Simulation summary

crystal	symmetry	case	theory	remark	result
Er3ZrN4	Cmmm	-	DFT-r2SCAN	-	bulk modulus K 205 GPa
trigonal thallium molybdate	-	-	DFT-HSE06	-	theoretical bandgap energy 4.1 eV
Rh7Pt	Fm-3m	-	DFT-r2SCAN	-	atomic volume 14 Å^3/atom
Y2ScN3	P-3m1	-	DFT-r2SCAN	-	bulk modulus K 181 GPa
Mg2B2O5	P-1	-	derived from diffusion Monte Carlo on cohesion (with LDA's fixed nodes) and from the RPA on formation and cohesion (on r2SCAN's orbitals)	-	RPA underestimation of the cohesive energy 0.33 eV atom⁻¹
AgAsO2(001) surface	C2	-	DFT-r2SCAN	-	IP 5.2 eV
SrCaTi2O6	Cmcm	(110) surface	DFT-r2SCAN	-	surface energy σ 1.2 J m⁻²
SmPt2Si2(112) surface	P4/nmm	-	DFT-r2SCAN	-	surface energy σ 1.3 J m⁻²
Na2SnTe4	P21/c	-	DFT-r2SCAN	-	crystal density 4.38 g cm⁻³; ΔE vs. competing phases 46 meV per atom; cohesive energy per atom 2.63 eV atom⁻¹
NaTl3F6	Fm-3m	-	DFT-HSE06	-	theoretical minimum vertical gap between the valence and conduction bands 4.87 eV
gallium vanadate (GaVO4)	P2/c	-	DFT-HSE06	-	theoretical minimum vertical gap between the valence and conduction bands 2.82 eV
TiRe3	Immm	-	DFT-r2SCAN	-	formation energy from the elements -0.3 eV atom⁻¹
tetragonal Ru2Ge3(113) surface	-	-	DFT-r2SCAN	may be polar	surface energy σ 1.8 J m⁻²
MgZn3S4	P-43m	-	DFT-r2SCAN	-	bulk modulus K 73 GPa
Pb3O4	Pbam	-	DFT-r2SCAN	-	bulk modulus K 43 GPa
Sm3Co2Ge4(20-1) surface	C2/m	-	DFT-r2SCAN	-	surface energy σ 1.1 J m⁻²